Computed values

[DFT (PBEsol)] (110) tetragonal SrGeN₂ surface in I4̄2d, No. 122, 4.0 Å film: conduction band minimum below the vacuum level = 2.39 eV
[r2SCAN0] rhombohedral NaBS₂ in R3̄c, No. 167, As_S (2-fold site), 1 in 24 (remark: doubtful): calculated largest Eg near the Fermi energy = 2.317 eV
[r2SCAN+rVV10] tetragonal LaRhNiAl₂ in P4/nmm, No. 129: density of electronic states g(E) within roughly 0.2 eV on either side of the Fermi level = 0.579 states/eV per atom
[r2SCAN meta-GGA] hexagonal Ta₂NbN₃ in P6̄, No. 174, Bi_Ta (3-fold site), 1 in 12: density of electronic states g(E) within roughly 0.4 eV on either side of the Fermi level = 0.141 states/eV per atom
[r2SCAN meta-GGA] (100) tetragonal Sc₄Ru₃Fe surface in I4/mmm, No. 139, 8.9 Å film: work function φ = 4.04 eV
[HSE06 hybrid DFT] Zr2BiO2 in I4/mmm, (101) surface, 3.5 Å film: calculated band gap Eg = 0.00 eV
[r2SCAN meta-GGA] (010) orthorhombic Pt₂GeSi surface in Pmc2₁, No. 26, 12.0 Å film: density of electronic states g(E) within roughly 0.2 eV on either side of the Fermi level = 0.404 states/eV per atom
[r2SCAN meta-GGA] monoclinic Ag₅CuAl₄ in Pm, No. 6, Vac_Ag× (site 5 of 5), 40-atom cell: mean radial shift ⟨Δr⟩ of the defect's first neighbours (negative if inward) = -0.059 Å, maximum atomic displacement in the host lattice = 0.119 Å
[DFT (PBEsol)] orthorhombic Cu₃SbS₄ in Pmn2₁, No. 31: cell parameter a = 7.513 Å, b = 6.490 Å, c-axis length = 6.221 Å, theoretical density = 4.825 g/cm^3, mean nearest-neighbour (NN) spacing = 2.282 Å, average distance from Cu to its 4 nearest neighbors = 2.266 Å; vs experimental value: Cu3SbS4 (famatinite, I-42m): density = 4.687 g/cm³ (299 K, X-ray density)
[DFT (PBEsol)] MgZn4Se4S in C2 (remark: doubtful: it relaxed to a cell whose proportions differ from the given one's by over 8%): volume = 22.4 Å³ per atom
[DFT (PBEsol)] hexagonal InAl₂P₂As in P6₃mc, No. 186: me* = 0.32 m0
[DFT (PBEsol)] (101̄0) rhombohedral Mg₃TiRh₄ surface in R3̄m, No. 166, 3.8 Å film: surface energy per unit area = 2.04 J/m^2
[PET-OMAD-S (machine-learned potential)] W4Os8Ga3Sn in I4/mmm (remark: doubtful: the cell and its end members may not have kept one structure): mixing enthalpy with respect to P4/mmm WOs₂Ga and P4/mmm WOs₂Sn = 14.97 meV atom⁻¹
[PET-OMat-S (machine-learned potential)] HfNb2VN4 in P3m1 (remark: without LO-TO splitting): highest phonon wavenumber at q = 0 (without LO–TO splitting) = 651 cm⁻¹
[r2SCAN+rVV10] heterogenite (HCoO₂) in R3̄m, No. 166, (101̄0) face, 4.1 Å film: work function φ = 6.36 eV
[DFT-LDA] CsNaMgO2 in C2/c: me* = 0.32 m0
[DFT-LDA] (101) tetragonal Ba₃Y₂O₆ surface in I4/mmm, No. 139, 8.5 Å film: ionisation energy = 4.09 eV
[optB88-vdW] (110) tetragonal Cd₂SPo surface in I4̄2d, No. 122, 6.7 Å film: ionisation energy = 5.21 eV
[MS-B86bl] trigonal NiAu₂Sb₆ in P3̄1m, No. 162, Vac_Au×, 27-atom cell: density of electronic states g(E) within roughly 0.4 eV on either side of the Fermi level = 0.454 states/eV per atom
[HSE06 hybrid DFT] (112̄0) trigonal ZrTi₃C₂S₂ surface in P3m1, No. 156, 6.5 Å film (remark: doubtful: it includes the strain energy of another functional's geometry): surface energy per unit area = 2.36 J/m^2
[PET-OMat-S (machine-learned potential)] Au2In2SnBi in R3m, (11-20) surface, 9.3 Å film: surface energy per unit area = 0.43 J/m^2
[r2SCAN+D3(BJ)] tetragonal AgHg₂InS₄ in I4̄2m, No. 121, Vac_Hg×, 32-atom cell, from the pure elements (remark: doubtful: it includes the strain energy of another functional's geometry): E_form = 2.60 eV
[DFT (PBEsol)] triclinic Ba₆FeCoC₈ in P1̄, No. 2: density of electronic states g(E) within roughly 0.4 eV on either side of the Fermi level = 0.475 states/eV per atom, spin polarisation near the Fermi level = -26.39 %, maximum phonon frequency at Γ (simulation cell) = 1629 cm⁻¹, highest spin magnetic moment among all atomic sites = 1.293 μ_B, mixing enthalpy with respect to C2/m Ba₃CoC₄ and C2/m Ba₃FeC₄ = 1.067 meV atom⁻¹
[r2SCAN meta-GGA] tetragonal InGa₅P₆ in P4̄m2, No. 115, In_P× (site 1 of 3), 24-atom cell: mean radial shift ⟨Δr⟩ of the defect's first neighbours (negative if inward) = 0.192 Å, maximum atomic displacement in the host lattice = 0.204 Å